{"compound": "clean (110) surface of GaAs", "system": "surface As atom (bonded to 3 Ga, and to Si of the adsorbate; 0.3 Å below the adsorbate-free surface's top heavy atom) beside the adsorbed product of the step SiH3(NiPr2) → SiH3* + NiPr2*, adsorbate coverage of 0.74 per nm²", "method": "HSE06 ΔSCF on r2SCAN+rVV10 geometries", "remark": "its lab check passed, but had no case like this; the product may have lower forms", "binding energy offset of the arsenic 3d5/2 photoemission peak from the substrate's own peak [eV]": 0.34}